{"formula": "Y₆Ga₂Al", "sg": "Immm", "xc": "r2SCAN", "width of the hyperbolic energy window [eV]": 0.00, "chroma C*": 4, "color coordinate L*": 76.7, "redness (a*)": 1, "color coordinate b*": 4, "minimum principal-axis plasma energy ħω_p,min [eV]": 1.02}
{"formula": "TlScCr₂O₈", "sg": "P-3m1", "xc": "r2SCAN+U", "E_f [eV atom⁻¹]": -2.11}
{"formula": "rock salt BaTe", "case": "temperature: 300, grain: 50, mass of: Te, mass: 209.0", "xc": "Boltzmann equation in r2SCAN, with Te's mass set to 209", "mean LTC at room temperature and 50 nm grain size from BTE calculations with the r2SCAN meta-GGA after changing one element's atomic mass [W/(m K)]": 3.35}
{"formula": "HfMn6Ge6", "sg": "P6/mmm", "xc": "r2SCAN", "shear modulus of elasticity [GPa]": 103, "Young's modulus [GPa]": 251}
{"formula": "MnGaAl", "sg": "Amm2", "xc": "r2SCAN, for the best-conducting or the mean polarisation", "remark": "above a zero of ε1 at 1.41 eV that is too damped to count", "lowest plasmon excitation energy (polarization-averaged or polarized along the best-conducting direction) [eV]": 16.13}
{"formula": "Y₄RuIn₃", "sg": "P4/mmm", "xc": "r2SCAN", "remark": "the magnetic order is undecided", "magnetic moment per atom [μB/atom]": 0.05}
{"formula": "YRhSn", "sg": "P-62m", "xc": "r2SCAN", "E_f [eV atom⁻¹]": -0.95}
{"formula": "Ba8SrB6N12", "sg": "Pm-3m", "xc": "r2SCAN", "average volume per atom [Å^3/atom]": 18.8}
{"formula": "Zr₂S", "sg": "Pnnm", "xc": "r2SCAN", "a* minus b* in the CIE L*a*b* colour space": -2.8}
{"formula": "Hf₂NbTe₂", "sg": "I4/mmm", "case": "(001) slab", "xc": "r2SCAN+D4", "surface energy γ [J m-2]": 0.17}
{"formula": "EuSnI₄", "sg": "P2/c", "xc": "r2SCAN", "E_f [eV atom⁻¹]": -1.17}
{"formula": "CaZrAs₂", "sg": "R-3m", "xc": "r2SCAN+rVV10", "mass per unit volume [g/cm3]": 5.11, "energy relative to competing phases [meV atom⁻¹]": -95, "cohesive energy of the solid [eV atom⁻¹]": 5.00, "D(E_F) [per eV per atom]": 0.12}
{"formula": "LiGaTeS", "sg": "I212121", "xc": "r2SCAN", "κ_ph,a (300 K, r2SCAN BTE) [W/(m K)]": 4.52, "κ_lat,b (300 K, BTE, r2SCAN) [W/(m K)]": 4.89, "κ_L,c(300 K) from DFT (r2SCAN) + phonon BTE [W/(m K)]": 5.87, "Λ at κ_cum/κ_L = 0.5 (r2SCAN phonon BTE, 300 K) [nm]": 63.8, "mean κ_lat at room temperature with no phonon–isotope scattering (r2SCAN phonon BTE) [W/(m K)]": 5.23, "Γ_4ph/Γ_total of heat-carrying phonons at room temperature (r2SCAN, BTE) [%]": 9.6}
{"formula": "GaGeO₃", "sg": "P-31m", "xc": "r2SCAN", "largest principal value of the r2SCAN BTE lattice thermal conductivity tensor at room temperature [W/(m K)]": 30.03}
{"formula": "Ca₆AlCr₃Si₆O₂₄", "sg": "C2/c", "case": "(10-1) slab", "xc": "r2SCAN+U", "surface energy γ [J m-2]": 1.67}
{"formula": "ZrSnSe4", "sg": "P2/m", "xc": "rev-vdW-DF2", "mass per unit volume [g/cm3]": 5.62, "energy relative to competing phases [meV atom⁻¹]": 90, "D(E_F) [per eV per atom]": 0.28}